crystal & symmetry & theory & result \\
\hline
Ni6TiSi4 & P-6m2 & r2SCAN+rVV10 & formation energy -0.6 eV per atom \\
AuSrSb & P-6m2 & SevenNet-l3i5 (machine-learned potential) & elastic constant C44 9.36 GPa; Poisson's ratio (Hill average) 0.328; longitudinal speed of sound in a polycrystal 2.748 km/s; transverse speed of sound in a polycrystal 1.389 km/s; elastic Debye temperature 150.0 K \\